First-principles data

AgBaSeF (space group P4/nmm, No. 129) was studied in PBEsol, with HSE06's band energies, where its weighted electron mobility, the mobility times the density-of-states mass to the power 3/2 equals 12 cm²/(V s) and its electron mobility along c equals 53 cm²/(V s). TbHI2 (space group R3m) was studied in PBEsol, with HSE06's band energies, where its weighted electron mobility, the mobility times the density-of-states mass to the power 3/2 equals 140 cm²/(V s) and its electron mobility along c equals 26 cm²/(V s). Within PBEsol, with HSE06's band energies, InGeO3 (space group P-31m, No. 162) is found to have a weighted electron mobility, the mobility times the density-of-states mass to the power 3/2 of 35 cm²/(V s) and an electron mobility along c of 280 cm²/(V s).